Relaxed structures from a DFT study of As on Ge's site next to a vacancy of Ge in Ge (Fd-3m); at the measured lattice

They can include metastable forms, forms that only their symmetry keeps from distorting, and reference structures, such as a clean host or a free molecule. Many lattices were held, and may come from another functional. Learned potentials proposed many of the starting structures, and made any amorphous part.

A supercell with the defect (1 As and 214 Ge atoms, charge -2, net moment 1 μB), relaxed in HSE06:
215
Lattice="-16.9712 0.0001 0 -0.0001 16.9732 0 0 0 -16.9735" pbc="T T T"
Ge -16.354 11.929 -16.351
Ge -16.267 0.704 -16.268
Ge -10.608 0.707 -16.269
Ge -4.947 0.709 -16.267
Ge -13.447 3.545 -16.267
Ge -7.763 3.549 -16.27
Ge -2.118 3.557 -16.27
Ge -10.607 6.37 -16.266
Ge -4.86 6.423 -16.319
Ge -13.47 9.187 -16.272
Ge -7.759 9.193 -16.262
Ge -10.613 12.014 -16.267
Ge -13.451 14.834 -16.274
Ge -7.777 14.849 -16.264
Ge -2.122 14.837 -16.265
Ge -16.322 6.41 -16.249
Ge -4.923 12.016 -16.205
Ge -0.968 7.952 -15.166
As -3.396 10.492 -14.994
Ge -12.024 2.128 -14.856
Ge -6.361 2.126 -14.852
Ge -0.709 2.129 -14.86
Ge -14.876 4.973 -14.873
Ge -9.178 4.965 -14.855
Ge -12.033 7.787 -14.863
Ge -6.308 7.788 -14.873
Ge -14.898 10.615 -14.873
Ge -9.189 10.605 -14.856
Ge -12.032 13.43 -14.855
Ge -0.705 13.393 -14.881
Ge -14.857 16.254 -14.856
Ge -9.196 16.265 -14.851
Ge -3.531 16.265 -14.856
Ge -3.536 4.972 -14.849
Ge -6.363 13.444 -14.835
Ge -16.379 9.148 -13.569
Ge -7.751 6.386 -13.451
Ge -2.064 6.423 -13.525
Ge -4.918 9.262 -13.468
Ge -13.457 12.005 -13.454
Ge -2.183 12.014 -13.464
Ge -16.284 14.829 -13.45
Ge -13.443 0.706 -13.443
Ge -7.783 0.713 -13.439
Ge -2.121 0.71 -13.44
Ge -16.269 3.548 -13.444
Ge -10.607 3.549 -13.443
Ge -4.941 3.539 -13.446
Ge -13.456 6.373 -13.449
Ge -10.611 9.191 -13.442
Ge -7.788 12.026 -13.432
Ge -10.617 14.847 -13.441
Ge -4.959 14.87 -13.429
Ge -0.724 4.977 -12.053
Ge -14.909 7.8 -12.084
Ge -3.513 7.787 -12.078
Ge -0.726 10.59 -12.078
Ge -14.855 2.127 -12.031
Ge -9.195 2.131 -12.026
Ge -3.535 2.126 -12.025
Ge -12.03 4.962 -12.032
Ge -6.355 4.956 -12.032
Ge -9.184 7.783 -12.033
Ge -12.032 10.606 -12.032
Ge -6.36 10.62 -12.027
Ge -14.856 13.43 -12.034
Ge -9.202 13.439 -12.02
Ge -3.553 13.443 -12.024
Ge -12.027 16.266 -12.026
Ge -6.371 16.279 -12.016
Ge -0.708 16.261 -12.031
Ge -16.268 0.706 -10.613
Ge -10.609 0.709 -10.611
Ge -4.948 0.713 -10.604
Ge -13.439 3.539 -10.614
Ge -7.775 3.545 -10.612
Ge -2.117 3.548 -10.623
Ge -16.272 6.37 -10.629
Ge -10.607 6.37 -10.616
Ge -4.936 6.386 -10.636
Ge -13.467 9.188 -10.638
Ge -7.773 9.195 -10.613
Ge -2.126 9.192 -10.627
Ge -16.287 12.007 -10.639
Ge -10.616 12.017 -10.608
Ge -4.956 12.026 -10.598
Ge -13.444 14.846 -10.613
Ge -2.124 14.848 -10.611
Ge -7.782 14.851 -10.605
Ge -12.024 2.124 -9.197
Ge -6.362 2.131 -9.191
Ge -0.711 2.126 -9.202
Ge -14.854 4.959 -9.204
Ge -9.191 4.957 -9.196
Ge -3.532 4.964 -9.209
Ge -12.031 7.783 -9.21
Ge -6.354 7.782 -9.202
Ge -0.71 7.784 -9.205
Ge -14.864 10.605 -9.209
Ge -9.191 10.606 -9.195
Ge -3.531 10.605 -9.198
Ge -12.028 13.433 -9.193
Ge -6.367 13.439 -9.185
Ge -0.71 13.425 -9.203
Ge -14.855 16.263 -9.197
Ge -9.195 16.268 -9.192
Ge -3.537 16.265 -9.192
Ge -13.438 0.704 -7.781
Ge -7.776 0.709 -7.777
Ge -2.118 0.707 -7.778
Ge -16.266 3.538 -7.785
Ge -10.606 3.538 -7.781
Ge -4.944 3.549 -7.779
Ge -13.437 6.367 -7.784
Ge -7.77 6.37 -7.779
Ge -2.121 6.37 -7.779
Ge -16.271 9.192 -7.778
Ge -10.608 9.193 -7.778
Ge -4.945 9.192 -7.775
Ge -13.446 12.015 -7.781
Ge -7.779 12.017 -7.77
Ge -2.121 12.014 -7.774
Ge -16.268 14.84 -7.782
Ge -10.61 14.848 -7.776
Ge -4.947 14.848 -7.77
Ge -14.851 2.122 -6.368
Ge -9.19 2.124 -6.363
Ge -3.531 2.128 -6.362
Ge -12.018 4.953 -6.368
Ge -6.354 4.962 -6.356
Ge -0.703 4.954 -6.365
Ge -14.849 7.779 -6.364
Ge -9.177 7.783 -6.355
Ge -3.524 7.787 -6.354
Ge -12.027 10.602 -6.359
Ge -6.355 10.607 -6.355
Ge -0.71 10.601 -6.351
Ge -14.859 13.425 -6.359
Ge -9.193 13.434 -6.358
Ge -3.533 13.43 -6.355
Ge -12.024 16.263 -6.362
Ge -6.362 16.266 -6.36
Ge -0.712 16.254 -6.366
Ge -16.264 0.696 -4.956
Ge -13.434 3.535 -4.952
Ge -10.606 0.704 -4.948
Ge -4.945 0.706 -4.942
Ge -7.773 3.539 -4.947
Ge -2.119 3.545 -4.939
Ge -16.268 6.37 -4.944
Ge -10.603 6.367 -4.948
Ge -4.937 6.373 -4.93
Ge -13.45 9.197 -4.935
Ge -7.748 9.188 -4.92
Ge -2.116 9.188 -4.917
Ge -16.269 12.015 -4.929
Ge -10.605 12.015 -4.941
Ge -4.935 12.006 -4.931
Ge -13.438 14.842 -4.948
Ge -7.775 14.846 -4.942
Ge -2.114 14.834 -4.936
Ge -12.017 2.121 -3.534
Ge -6.356 2.127 -3.53
Ge -0.702 2.115 -3.543
Ge -14.846 4.95 -3.539
Ge -9.182 4.959 -3.531
Ge -3.514 4.973 -3.51
Ge -12.022 7.779 -3.536
Ge -6.302 7.799 -3.477
Ge -0.686 7.779 -3.503
Ge -14.883 10.582 -3.503
Ge -9.178 10.605 -3.522
Ge -3.514 10.616 -3.489
Ge -12.027 13.425 -3.527
Ge -6.354 13.43 -3.53
Ge -0.727 13.408 -3.503
Ge -14.852 16.258 -3.533
Ge -9.191 16.263 -3.531
Ge -3.532 16.254 -3.529
Ge -13.43 0.696 -2.122
Ge -7.774 0.706 -2.117
Ge -2.12 0.704 -2.119
Ge -16.259 3.524 -2.127
Ge -10.601 3.538 -2.119
Ge -4.943 3.548 -2.115
Ge -13.443 6.37 -2.117
Ge -7.757 6.37 -2.113
Ge -2.133 6.408 -2.065
Ge -10.609 9.192 -2.115
Ge -13.457 12.015 -2.116
Ge -7.749 12.007 -2.1
Ge -16.265 14.835 -2.121
Ge -10.604 14.84 -2.118
Ge -4.938 14.829 -2.102
Ge -4.819 9.151 -2.008
Ge -16.344 9.252 -2.041
Ge -2.036 11.931 -2.034
Ge -14.843 2.114 -0.712
Ge -9.184 2.126 -0.702
Ge -3.527 2.129 -0.704
Ge -12.021 4.954 -0.711
Ge -6.331 4.978 -0.689
Ge -0.685 4.953 -0.726
Ge -14.884 7.778 -0.727
Ge -9.182 7.783 -0.705
Ge -12.036 10.601 -0.704
Ge -6.309 10.592 -0.687
Ge -14.885 13.405 -0.687
Ge -9.184 13.425 -0.704
Ge -3.506 13.393 -0.71
Ge -12.021 16.254 -0.703
Ge -6.356 16.261 -0.707
Ge -0.706 16.257 -0.708
Ge -3.225 7.948 -0.453
Ge -0.985 10.304 -0.434
